Computed values

formula & space group & system & method & remark & result \\
\hline
RaBaI2F2 & P4mm & - & r2SCAN meta-GGA & without LO-TO splitting & ω_max(Γ) 241 1/cm \\
LiSi6S & R-3m & - & HSE06 hybrid DFT & - & calculated bandgap 1.27 eV \\
K2Bi7 & P-3m1 & - & r2SCAN meta-GGA & - & cell volume per atom 36.5 Å^3/atom \\
Li2AgGa3 & I41/amd & - & r2SCAN meta-GGA & - & width of the hyperbolic energy window 0.00 eV; CIELAB chroma C*_ab 0.00; CIELAB lightness 85; a* (+ red, − green) 0.00; CIE b* 0.00; lowest plasma energy E_p over electric-field directions 5.53 eV \\
Sr2PtN & Cmcm & - & rev-vdW-DF2 & the magnetic order is undecided & highest magnetic moment on any atom 0.20 Bohr magnetons; net magnetization 0.00 T; Fermi-level spin polarization magnitude 0.0 %; ferromagnetic stabilization energy relative to the lowest competing magnetic order -1 meV per magnetic atom \\
Na2Sn2I3Br3 & R3 & - & r2SCAN+rVV10 & - & ρ 4.22 g/cm3; energy relative to competing phases 62 meV per atom; cohesive energy of the solid 2.82 eV/atom \\
Ac2CCl2 & R-3m & - & HSE06 hybrid DFT & - & calculated lowest direct bandgap 1.05 eV; calculated band gap in the presence of spin-orbit coupling 0.93 eV \\
Na2TaNbO6 & R3 & - & HSE06 hybrid DFT & - & calculated bandgap 4.27 eV \\
YPt2In & P63/mmc & - & DFT (PBEsol) & - & smallest principal value of the phonon-limited resistivity tensor at 300 K 19.73 μΩ-cm; ρ_max/ρ_min over crystal directions 1.39; phonon contribution to the electrical resistivity at 77 K (Ziman formula) 4.32 μΩ-cm; relative temperature coefficient of the electron-phonon resistivity, d(ln ρ)/dT, at 300 K 0.35 % per K; Drude relaxation time at 300 K 10.0 fs; plasma frequency (PBEsol) 4.73 eV \\
HgMoO4 & C2/c & - & r2SCAN meta-GGA & - & maximum eigenvalue of the hole effective-mass tensor 3.07 mₑ; VB1–VB2 splitting at the VBM 0.07 eV; closest approach in energy of the next band to the lowest conduction band in the vicinity of the CBM 0.08 eV; smallest energy separation to the next band among states near the valence band maximum 0.00 eV; heavier-carrier mean m* 1.62 mₑ; average effective mass m* of the heavier charge carrier relative to that of the lighter one 1.88 \\
PbICl & Pnma & - & r2SCAN+rVV10 & - & lowest zone-center optical phonon frequency 14 1/cm; highest zone-centre vibrational frequency including the LO shift 205 1/cm \\
SrSc2Te4 & P2/m & - & r2SCAN+rVV10, averaged at 300 K & - & direction-averaged hole mass 0.33 mₑ \\
double perovskite Ba2ScNbO6 & - & - & r2SCAN meta-GGA & - & cell volume per atom 14.0 Å^3/atom \\
Li2IrAs & F-43m & - & r2SCAN meta-GGA & - & formation energy per atom -0.45 eV/atom \\
Mo3Se2S4 & Amm2 & gap: HSE06, wavelength: 589, thickness: 500 & r2SCAN meta-GGA & - & calculated Kane energy at the minimum direct band gap 2.36 eV \\
ordered LiIn1.5Al0.5 & Pmma & - & r2SCAN meta-GGA & - & cell volume per atom 20.9 Å^3/atom \\
RbLiPb2Te3 & R3m & - & r2SCAN meta-GGA & - & cell volume per atom 35.3 Å^3/atom \\
In3AlSe6 & Pm & - & GW (G0W0 from r2SCAN) & - & calculated bandgap 1.72 eV \\
RbSn2Cl5 & I4/mcm & - & r2SCAN+rVV10 & - & ρ 3.70 g/cm3; energy relative to competing phases -16 meV per atom; cohesive energy of the solid 3.32 eV/atom \\
KPbF3 & R3c & - & r2SCAN meta-GGA & - & piezoelectric d coefficient for hydrostatic loading 4.3 pC/N; minimum principal piezoelectric strain coefficient for a field along the polar axis -9.5 pC/N; maximum shear-mode piezoelectric charge coefficient 106.2 pC/N; largest squared coupling factor of the thickness-shear mode 42.3 % \\
Cs2BeInBr5 & I4/mcm & - & r2SCAN+rVV10 & - & cell volume per atom 34.6 Å^3/atom \\
LiMg2TcN4 & Pc & - & r2SCAN meta-GGA & - & ρ 3.50 g/cm3; energy relative to competing phases -17 meV per atom; cohesive energy of the solid 4.50 eV/atom \\
K2Sn3S6 & C2/m & - & r2SCAN+rVV10 & - & cell volume per atom 26.3 Å^3/atom \\
Ho2CrO6 & I41/acd & - & r2SCAN, quasi-harmonic to first order & - & α_V/3 at 300 K (r2SCAN) 12.0 ×10⁻⁶ K⁻¹; average linear thermal expansion coefficient from 300 to 1000 K calculated with r2SCAN 13.1 ×10⁻⁶ K⁻¹; r2SCAN Grüneisen parameter γ at 300 K 1.69; α_V B_T (300 K, r²SCAN) 4.27 MPa/K \\